Calculated properties

Experiment gives Mo2C (phase not stated) a bulk modulus of 307 GPa. We ran DFT-r2SCAN on molybdenum hemicarbide (Mo2C) [P-3m1, #164] and found that its pressure coefficient of the highest-frequency mode is 2.9 cm-1/GPa, its γ_i of the highest-frequency mode is 1.36, its γ_min for phonon modes with ω ≥ 50 cm-1 is 1.06 and its incompressibility is 283 GPa. We ran DFT-r2SCAN on RuFeTe4 [P2/m, #10] and found that its Fe-projected ⟨ω_ph⟩ is 234 cm-1, its Ru-projected ⟨ω_ph⟩ is 195 cm-1 and its Te-projected ⟨ω_ph⟩ is 147 cm-1. We ran r²SCAN+rVV10 on AlInSb2 [I-42d, #122] and found that its rms vibrational amplitude of indium in the c direction at 298 K is 0.120 Å, its √⟨u_⊥c²⟩ of In at 298 K is 0.118 Å, its rms vibrational amplitude of aluminum in the c direction at 298 K is 0.109 Å, its √⟨u_⊥c²⟩ of Al at 298 K is 0.112 Å, its rms vibrational amplitude of antimony in the c direction at 298 K is 0.106 Å and its √⟨u_⊥c²⟩ of Sb at 298 K is 0.107 Å. We ran r²SCAN+SOC on holes in Ba3ZnON2 [P4/mmm] (remark: The undoped crystal's own electrons and holes change the coefficient by 10 μV/K or more up to 10¹⁸ per cm³ at 600 K and up to 10¹⁹ at 900 K, and the second set's often at heavier doping and lower temperature too. Those values, of which some even have their sign reversed, hang on the gap, and on giving electrons and holes the same relaxation time. r2SCAN usually makes a gap too narrow. HSE06 gives these bands a gap of 1.21 eV) and found that its thermopower S with 1e+18 carriers/cm³ at 900 K is -93 μV K⁻¹, its thermopower S with 1e+19 carriers/cm³ at 900 K is 268 μV K⁻¹, its thermopower S with 1e+20 carriers/cm³ at 900 K is 375 μV K⁻¹ and its thermopower S with 1e+21 carriers/cm³ at 900 K is 197 μV K⁻¹. We ran r²SCAN+SOC on InNaSe2 [R-3m, #166] and found that its electrical conductivity per relaxation time σ/τ of the undoped material at 900 K is 0.0026 ×10¹⁸ per Ω m s. When SrAg2GeSe2S2 [C2] is calculated with DFT-r2SCAN (remark: without LO-TO splitting), the highest Γ-point phonon frequency is 382 cm-1. We ran r²SCAN+SOC on CB electrons in beta-YF3-type samarium(III) fluoride and found that its thermopower S with 1e+18 carriers/cm³ at 900 K is -812 μV K⁻¹, its thermopower S with 1e+19 carriers/cm³ at 900 K is -614 μV K⁻¹, its thermopower S with 1e+20 carriers/cm³ at 900 K is -415 μV K⁻¹ and its thermopower S with 1e+21 carriers/cm³ at 900 K is -218 μV K⁻¹. We ran PBEsol+U on In2Ir4EuGe4 [I-42m, #121] (remark: without LO-TO splitting) and found that its highest Γ-point phonon frequency is 304 cm-1. When Bi2RuNiZr2 [I-42d, #122] is calculated with HSE06+SOC, the equilibrium electron-hole pair density of the undoped crystal at 600 K is 1e+17 cm^-3 and the equilibrium electron-hole pair density of the undoped crystal at 900 K is 2.1e+18 cm^-3. We ran r²SCAN+rVV10 on S2O5F2 [P-421c, #114] and found that its maximum phonon frequency is 1530 cm-1 and its highest Γ-point LO phonon wavenumber is 1530 cm-1. When TiP2S6 [Fdd2, #43] is calculated with r²SCAN and r²SCAN+rVV10, the highest LO frequency of the IR-active modes is 623 cm-1. We ran DFT-r2SCAN on MgP6N12H4 [Cmce] and found that its electron Fröhlich coupling constant is 1.39, its polaron binding energy E_pol (electron) is 136 meV, its electron polaron effective mass is 0.81 m₀ and its mean LO phonon frequency ω_LO is 97 meV. We ran DFT-HSE06 on YbHCl [P4/nmm] and found that its electronic part of the relative permittivity (ε_el) is 4.16, its optical refractive index is 2.04, its refractive index anisotropy (Δn) is 0.034, its below-bandgap Fresnel reflectance is 0.117 and its clamped-ion polarisability is 5.93 Å³ per formula unit. We ran r²SCAN+SOC on electrons in In3AsTeSe2 [Cm] (remark: The undoped crystal's own electrons and holes change the coefficient by 10 μV/K or more up to 10¹⁸ per cm³ at 900 K, and the second set's often at heavier doping and lower temperature too. Those values hang on the gap, and on giving electrons and holes the same relaxation time. r2SCAN usually makes a gap too narrow. HSE06 gives these bands a gap of 1.10 eV) and found that its thermopower S with 1e+18 carriers/cm³ at 600 K is -313 μV K⁻¹, its thermopower S with 1e+19 carriers/cm³ at 600 K is -141 μV K⁻¹ and its thermopower S with 1e+20 carriers/cm³ at 600 K is -61 μV K⁻¹. We ran DFT-r2SCAN on Ca2ZnO3 [Cmc21] and found that its root mean square displacement (RMSD) of O along the crystallographic a axis at 298 K is 0.094 Å, its rms vibrational amplitude of O in the b direction at 298 K is 0.095 Å and its rms vibrational amplitude of oxygen in the c direction at 298 K is 0.087 Å. When CB electrons in fluorite-type uranium dinitride is calculated with HSE06+SOC, the largest ratio of power factor to scattering time at 300 K is 33 ×10¹⁰ W/(m K² s), the largest ratio of power factor to scattering time at 600 K is 85 ×10¹⁰ W/(m K² s) and the largest ratio of power factor to scattering time at 900 K is 110 ×10¹⁰ W/(m K² s).